PBE run on Hf2CSi (Pmn21), (100) surface, 6.4 Å film finished: E_vac − E_F = 4.12 eV
PBEsol run on (001)-oriented Cr2Si6W surface (C222, #21), thickness t = 6.4 Å (remark: doubtful) finished: E_vac − E_F = 4.45 eV
LDA run on (001)-oriented rock salt CZr surface (Fm-3m, #225), thickness t = 14.0 Å finished: E_vac − E_F = 4.29 eV [observed: CZr (Fm-3m): work function 3.8 eV]
LDA run on (110)-oriented Heusler GeLiPd2 surface, thickness t = 4.2 Å finished: E_vac − E_F = 4.28 eV
PBE run on (100)-oriented MnP-type GeNi surface, thickness t = 10.8 Å finished: E_vac − E_F = 4.63 eV
PBE run on Ta, (001) thin film, approx. thickness 10 Å, Fe instead of the outermost Ta finished: E_vac − E_F = 4.21 eV
PBEsol run on TaSe2, Sb substituting for Ta in a sheet, 8.33% Sb finished: E_vac − E_F = 5.48 eV
LDA run on (11-20)-oriented ordered PdSe0.5Te0.5 surface (P-6m2, #187), thickness t = 4.1 Å finished: E_vac − E_F = 4.75 eV